## Ir (space group Fm-3m), free-standing (111) slab, 3.11 nm thick,, 14 atomic layers, with 7.8 O atoms/nm² adsorbed in an ordered layer on the top face, 300 K, current along [1-21]
r²SCAN results
remark: not checked against measurements
ballistic electrical conductance per unit width with a rigid -0.2 eV shift of the Fermi level: 58.8 G₀/nm
ballistic electrical conductance per unit width with a rigid -0.1 eV shift of the Fermi level: 59.3 G₀/nm
ballistic electrical conductance per unit width with a rigid +0.1 eV shift of the Fermi level: 58.5 G₀/nm
ballistic electrical conductance per unit width with a rigid +0.2 eV shift of the Fermi level: 58.5 G₀/nm

## Rh (space group Fm-3m), free-standing (111) slab, 1.76 nm thick,, 8 atomic layers, with 8 H atoms/nm² adsorbed in an ordered layer on the top face, 300 K, current along [1-21]
RPBE on rescaled r2SCAN geometries results
remark: not checked against measurements; functionals differ widely on its moments
ballistic electrical conductance per unit width with a rigid -0.2 eV shift of the Fermi level: 39.8 G₀/nm
ballistic electrical conductance per unit width with a rigid -0.1 eV shift of the Fermi level: 37.7 G₀/nm
ballistic electrical conductance per unit width with a rigid +0.1 eV shift of the Fermi level: 38.4 G₀/nm
ballistic electrical conductance per unit width with a rigid +0.2 eV shift of the Fermi level: 37.1 G₀/nm

## MoSi2 (space group I4/mmm), free-standing 0.45 nm thick (110) film, 2 atomic layers, 300 K, current along [1-10]
PBEsol + non-self-consistent spin-orbit coupling on rescaled r2SCAN geometries results
remark: not checked against measurements
ballistic electrical conductance per unit width with a rigid -0.2 eV shift of the Fermi level: 4.47 G₀/nm
ballistic electrical conductance per unit width with a rigid -0.1 eV shift of the Fermi level: 4.37 G₀/nm
ballistic electrical conductance per unit width with a rigid +0.1 eV shift of the Fermi level: 3.61 G₀/nm
ballistic electrical conductance per unit width with a rigid +0.2 eV shift of the Fermi level: 3.61 G₀/nm

## CoSi2 (space group Fm-3m), free-standing 1.74 nm thick (111) film, 17 atomic layers, both faces Si-terminated and cut 1.53 Å above the next Si layer, 300 K, current along [1-21]
PBEsol on rescaled r2SCAN geometries results
remark: not checked against measurements
ballistic conductance per unit width: 16.9 G₀/nm
Sharvin conductance per unit cross section G_Sh/A: 0.755 ×10¹⁵ S/m²
ballistic conductance per area normalized to the bulk value: 0.922
conductivity normalised by its bulk value at the same constant τ: 0.778

## NiSi (space group Pnma), free-standing 0.67 nm thick (010) film, 4 atomic layers, with 3.5 N atoms/nm² adsorbed in an ordered layer on the top face, 300 K, current along [001]
RPBE on rescaled r2SCAN geometries results
remark: not checked against measurements
ballistic electrical conductance per unit width with a rigid -0.2 eV shift of the Fermi level: 3.29 G₀/nm
ballistic electrical conductance per unit width with a rigid -0.1 eV shift of the Fermi level: 2.75 G₀/nm
ballistic electrical conductance per unit width with a rigid +0.1 eV shift of the Fermi level: 2.90 G₀/nm
ballistic electrical conductance per unit width with a rigid +0.2 eV shift of the Fermi level: 3.07 G₀/nm

## Al3Sc (space group Pm-3m), free-standing (111) slab, 3.07 nm thick,, 13 atomic layers, with 3.5 H atoms/nm² adsorbed in an ordered layer on the top face, 300 K, current along [1-21]
PBEsol on rescaled r2SCAN geometries results
remark: not checked against measurements
ballistic conductance per unit width: 14.3 G₀/nm
Sharvin conductance per unit cross section G_Sh/A: 0.362 ×10¹⁵ S/m²
ballistic conductance per area normalized to the bulk value: 0.638
conductivity normalised by its bulk value at the same constant τ: 0.447
ballistic conductance relative to the clean film along the same crystal direction: 0.980

## TaN (space group P-6m2), free-standing (0001) slab, 0.43 nm thick,, 3 atomic layers, both faces Ta-terminated, 300 K, current along [1-100]
RPBE on rescaled r2SCAN geometries results
remark: not checked against measurements; functionals differ widely on its moments
ballistic electrical conductance per unit width with a rigid -0.2 eV shift of the Fermi level: 9.64 G₀/nm
ballistic electrical conductance per unit width with a rigid -0.1 eV shift of the Fermi level: 8.85 G₀/nm
ballistic electrical conductance per unit width with a rigid +0.1 eV shift of the Fermi level: 5.90 G₀/nm
ballistic electrical conductance per unit width with a rigid +0.2 eV shift of the Fermi level: 4.72 G₀/nm

## Al (space group Fm-3m), free-standing (111) slab, 5.07 nm thick,, 22 atomic layers, 300 K, current along [1-21]
r²SCAN results
remark: not checked against measurements
ballistic conductance per unit width: 75.8 G₀/nm
Sharvin conductance per unit cross section G_Sh/A: 1.16 ×10¹⁵ S/m²
ballistic conductance per area normalized to the bulk value: 0.814
conductivity normalised by its bulk value at the same constant τ: 0.675

## Mo (space group Im-3m), free-standing 1.82 nm thick (111) film, 20 atomic layers, 300 K, current along [10-1]
RPBE on rescaled r2SCAN geometries results
remark: not checked against measurements
ballistic conductance per unit width: 9.51 G₀/nm
Sharvin conductance per unit cross section G_Sh/A: 0.402 ×10¹⁵ S/m²
ballistic conductance per area normalized to the bulk value: 0.344
conductivity normalised by its bulk value at the same constant τ: 0.142

## IrAl (space group Pm-3m), free-standing (110) slab, 1.06 nm thick,, 5 atomic layers, with 7.9 O atoms/nm² adsorbed in an ordered layer on the top face, 300 K, current along [001]
r²SCAN results
remark: not checked against measurements
ballistic electrical conductance per unit width with a rigid -0.2 eV shift of the Fermi level: 9.94 G₀/nm
ballistic electrical conductance per unit width with a rigid -0.1 eV shift of the Fermi level: 10.1 G₀/nm
ballistic electrical conductance per unit width with a rigid +0.1 eV shift of the Fermi level: 9.86 G₀/nm
ballistic electrical conductance per unit width with a rigid +0.2 eV shift of the Fermi level: 9.63 G₀/nm

## MoP (space group P-6m2), free-standing (10-10) slab, 0.84 nm thick,, 6 atomic layers, unlike faces with the top one P-terminated, with 9.7 F atoms/nm² adsorbed in an ordered layer on the top face, 300 K, current along [1-210]
PBEsol on rescaled r2SCAN geometries results
remark: not checked against measurements
ballistic conductance per unit width: 7.71 G₀/nm
Sharvin conductance per unit cross section G_Sh/A: 0.716 ×10¹⁵ S/m²
ballistic conductance per area normalized to the bulk value: 1.14
conductivity normalised by its bulk value at the same constant τ: 0.723
ballistic conductance relative to the clean film along the same crystal direction: 0.970

## Os (space group P63/mmc), free-standing 1.1 nm thick (11-20) film, 8 atomic layers, 300 K, current along [1-100]
RPBE on rescaled r2SCAN geometries results
remark: not checked against measurements; the relaxation wasn't fully converged; functionals differ widely on its moments
ballistic electrical conductance per unit width with a rigid -0.2 eV shift of the Fermi level: 9.71 G₀/nm
ballistic electrical conductance per unit width with a rigid -0.1 eV shift of the Fermi level: 9.83 G₀/nm
ballistic electrical conductance per unit width with a rigid +0.1 eV shift of the Fermi level: 10.7 G₀/nm
ballistic electrical conductance per unit width with a rigid +0.2 eV shift of the Fermi level: 9.99 G₀/nm

## Cu (space group Fm-3m), free-standing (110) slab, 0.51 nm thick,, 4 atomic layers, 300 K, current along [1-10]
PBEsol on rescaled r2SCAN geometries results
remark: not checked against measurements
ballistic electrical conductance per unit width with a rigid -0.2 eV shift of the Fermi level: 8.44 G₀/nm
ballistic electrical conductance per unit width with a rigid -0.1 eV shift of the Fermi level: 8.75 G₀/nm
ballistic electrical conductance per unit width with a rigid +0.1 eV shift of the Fermi level: 9.23 G₀/nm
ballistic electrical conductance per unit width with a rigid +0.2 eV shift of the Fermi level: 9.48 G₀/nm

## Ru (space group P63/mmc), free-standing (0001) slab, 1.07 nm thick,, 5 atomic layers, with 7.9 O atoms/nm² adsorbed in an ordered layer on the top face, 300 K, current along [11-20]
RPBE on rescaled r2SCAN geometries results
remark: not checked against measurements
ballistic electrical conductance per unit width with a rigid -0.2 eV shift of the Fermi level: 16.5 G₀/nm
ballistic electrical conductance per unit width with a rigid -0.1 eV shift of the Fermi level: 16.2 G₀/nm
ballistic electrical conductance per unit width with a rigid +0.1 eV shift of the Fermi level: 18.6 G₀/nm
ballistic electrical conductance per unit width with a rigid +0.2 eV shift of the Fermi level: 19.2 G₀/nm

## TiSi2 (space group Fddd), free-standing 1.7 nm thick (001) film, with a the shortest axis and c the longest, 8 atomic layers, with 5.1 H atoms/nm² adsorbed in an ordered layer on the top face, 300 K, current along [1-10]
r²SCAN results
remark: not checked against measurements
ballistic conductance per unit width: 9.44 G₀/nm
Sharvin conductance per unit cross section G_Sh/A: 0.429 ×10¹⁵ S/m²
ballistic conductance per area normalized to the bulk value: 0.690
conductivity normalised by its bulk value at the same constant τ: 0.434
ballistic conductance relative to the clean film along the same crystal direction: 0.922

## RuAl (space group Pm-3m), free-standing (111) slab, 0.78 nm thick,, 9 atomic layers, both faces Al-terminated, 300 K, current along [10-1]
r²SCAN results
remark: not checked against measurements
ballistic conductance per unit width: 4.96 G₀/nm
Sharvin conductance per unit cross section G_Sh/A: 0.496 ×10¹⁵ S/m²
ballistic conductance per area normalized to the bulk value: 0.364
conductivity normalised by its bulk value at the same constant τ: 0.192